DFT results

Ag₂SeSiSrTe₃ (P1) was studied in MACE-MPA-0+D3(BJ) (machine-learned potential), where its lowest zone-centre optic mode frequency (negative when imaginary) equals 27.76 cm⁻¹.
CaGe₂S₃ (P3̄m1) was studied in SevenNet-0 (machine-learned potential), where its lowest zone-centre optic mode frequency (negative when imaginary) equals -144.4 cm⁻¹.
Within optPBE-vdW, Cl₆InKZn (P312) is found to have a lowest zone-centre optic mode frequency (negative when imaginary) of 59.22 cm⁻¹.
Lu6Se5 (C2/m) was studied in PET-MAD-S 1.6 (machine-learned potential), where its lowest zone-centre optic mode frequency (negative when imaginary) equals 63.53 cm⁻¹.